Crystal; Symmetry; System; Method; ¹⁷O A_iso [MHz]; Anisotropic part b of the ¹⁷O hyperfine interaction (A∥ = a_iso + 2b) [MHz]; Nuclear quadrupole coupling constant of ¹⁷O [MHz]; net spin within the atom's Voronoi cell [electrons]
monoclinic hafnium oxide; P2_1/c; Hf-site Nb paired with an O monovacancy, charge +2, spin 1/2, on the O site with 3 Hf at a mean 2.08 Å, about C1 symmetry, nucleus: O with 1 Nb at 1.97 Å and 2 Hf at 2.12 to 2.17 Å, 1.97 Å from the atom with the most spin; PBEsol on HSE06 geometries; 2.50; -5.22; -1.85; 0.058